Task: estimate the revTPSS result for BMgNi<sub>3</sub> [Pm-3m].
Answer: heat of formation -0.21 eV/atom

Task: estimate the PBE+D3(BJ) result for rutile GeO2 [P42/mnm].
Answer: heat of formation -1.66 eV/atom
In experiments on it, the formation enthalpy is -138.66 kcal/mol (tetragonal, 298 K, fluorine bomb calorimetry).

Q: What does PET-MAD-S 1.6 (machine-learned potential) give for Sn3C2Ge [P3m1]?
A: The heat of formation is 0.70 eV/atom.

Q: What does DFT-PBEsol give for CdS<sub>2</sub>Se<sub>2</sub>Zn<sub>3</sub> [P3m1]?
A: The heat of formation is -0.66 eV/atom.

Q: What does DFT-PBE give for NiP<sub>5</sub>Pd<sub>4</sub>Sr<sub>4</sub> [Cmcm]?
A: The heat of formation is -0.93 eV/atom.

Q: What does vdW-DF give for AlInNSb [P3m1] (remark: doubtful: it includes the strain energy of another functional's geometry)?
A: The heat of formation is -0.09 eV/atom.

Q: What does DFT-PBEsol give for FeInO<sub>3</sub> [R32] (remark: not the ground state)?
A: The heat of formation is -1.32 eV/atom.

Q: What does DFT-PBE give for Pb2SnTiO6 [R3m]?
A: The heat of formation is -1.81 eV/atom.

Q: What does DFT-PBE give for NiCoAl2 [R3m]?
A: The heat of formation is -0.10 eV/atom.

Task: estimate the DFT (LDA) result for ordered Ga<sub>0.5</sub>Al<sub>0.5</sub>P [R3m].
Answer: heat of formation -0.50 eV/atom

Q: What does DFT-PBEsol give for NiPdPtRu [Pmmm]?
A: The heat of formation is 0.13 eV/atom.

Task: estimate the PBE+U result for CrF<sub>5</sub>Rb [P1].
Answer: heat of formation -2.89 eV/atom

Q: What does DFT (LDA) give for YSc2N3 [P4/mmm]?
A: The heat of formation is -2.18 eV/atom.

Task: estimate the MACE-MPA-0 (machine-learned potential) result for PtSiTi [Pnma].
Answer: heat of formation -1.02 eV/atom

Task: estimate the DFT-PBE result for Ti2CrB2 [P4/mbm].
Answer: heat of formation -0.66 eV/atom

Task: estimate the DFT-PBEsol result for GeHf<sub>3</sub>O<sub>8</sub> [Pm-3m].
Answer: heat of formation -2.90 eV/atom

Task: estimate the MACE-MPA-0 (machine-learned potential) result for Hf3Nb3Si2 [R32].
Answer: heat of formation -0.36 eV/atom

Task: estimate the DFT-PBE result for Ba<sub>3</sub>CdO<sub>12</sub>Sn<sub>4</sub> [Pmm2] (remark: doubtful: it includes the strain energy of another functional's geometry).
Answer: heat of formation -1.92 eV/atom

Q: What does SevenNet-0 (machine-learned potential) give for GaGeInO4 [R3m]?
A: The heat of formation is -1.47 eV/atom.

Task: estimate the PET-OMat-S (machine-learned potential) result for Al<sub>3</sub>Ni<sub>4</sub>Ti [Im-3m].
Answer: heat of formation -0.57 eV/atom

Q: What does PBE+U give for KCr3As5O19 [Cm]?
A: The heat of formation is -1.76 eV/atom.

Q: What does DFT (LDA) give for Bi<sub>2</sub>SbSe<sub>3</sub> [P3m1]?
A: The heat of formation is -0.25 eV/atom.

Q: What does DFT-PBE give for germanium antimonide [Fm-3m]?
A: The heat of formation is 0.14 eV/atom.

Task: estimate the MACE-MPA-0 (machine-learned potential) result for ordered Ga<sub>0.5</sub>Al<sub>0.5</sub>N [P3m1] (P3m1 order with 33% unlike pairs).
Answer: heat of formation -0.99 eV/atom

Q: What does PET-OMat-S (machine-learned potential) give for TaNbRh6 [P4/mmm]?
A: The heat of formation is -0.56 eV/atom.

Task: estimate the MACE-MPA-0 (machine-learned potential) result for SnSi7 [P-43m].
Answer: heat of formation 0.08 eV/atom

Q: What does DFT-PBEsol give for GaBi [P4/nmm]?
A: The heat of formation is 0.03 eV/atom.

Q: What does DFT-PBEsol give for LaNaNbO<sub>6</sub>Ti [F-43m]?
A: The heat of formation is -2.96 eV/atom.

Q: What does TPSS give for Hf<sub>3</sub>S<sub>2</sub>Se<sub>3</sub>Te [P3m1] (remark: doubtful: it includes the strain energy of another functional's geometry)?
A: The heat of formation is -1.35 eV/atom.

Task: estimate the AM05 result for MgTiO3 [Cm] (remark: doubtful: it includes the strain energy of another functional's geometry).
Answer: heat of formation -2.82 eV/atom
Measurements on MgTiO3 (geikielite, rhombohedral, R-3) find a formation enthalpy of -1573 kJ/mol (298 K).

Q: What does rVV10 give for MoS<sub>2</sub>Te<sub>2</sub>W [P3m1]?
A: The heat of formation is -0.43 eV/atom.

Q: What does DFT-PBE give for BaCdMgO<sub>6</sub>Te [F-43m]?
A: The heat of formation is -1.72 eV/atom.